Mo at the [1-210](10-13) STGB in hcp Ru (tilt axis [1-210], boundary plane (10-13)), most stable site, one solute atom per 0.67 nm²
functional: DFT (r2SCAN)
closest Mo-Ru separation at the solute atom: 2.72 angstrom
atoms-in-molecules (AIM) charge of the Mo solute atom: 0.84 e
Voronoi atomic volume of segregated Mo: 14.8 Å^3